Calculated properties

Q: What does DFT-HSE06 give for Sc₂Sr₃O₅S (P4/mmm) (biaxial ε_∥ = +1.5%, (001) plane)?
A: The calculated E_gap is 4.62 eV.

Task: estimate the optB88-vdW result for Rb4AgH5 (R-3m).
Answer: calculated E_gap 1.13 eV

Task: estimate the WC result for PtK₂Se₂ (Immm) (+2.25% [100]/[010] shear strain).
Answer: calculated E_gap 0.84 eV

Task: estimate the DFT-HSE06 result for Al₆PAs₅ (C222) (biaxial ε_∥ = +1.5%, (001) plane).
Answer: calculated E_gap 1.96 eV